{"compound": "(101) surface of α-cristobalite SiO2 with a single-silanol density of 4.9 nm⁻²", "system": "adsorbed product of the step O-SiCl3* + H2O → O-SiCl2(OH)* + HCl (earlier: SiCl4 binds at O-H and loses Cl as HCl), adsorbed at an areal density of 0.61/nm²", "method": "r2SCAN on r2SCAN+rVV10 geometries", "remark": "the product may have lower forms", "vacuum level (VL) shift due to the adsorbate, referenced to the adsorbate-free surface [eV]": 0.10}
{"compound": "hydroxylated α-Al2O3 (0001) facet with bridge-bonded OH at a surface concentration of 15.3/nm²", "system": "intact adsorbed InMe3, adsorbed at an areal density of 0.73/nm²", "method": "r2SCAN on r2SCAN+rVV10 geometries", "vacuum level (VL) shift due to the adsorbate, referenced to the adsorbate-free surface [eV]": 0.49}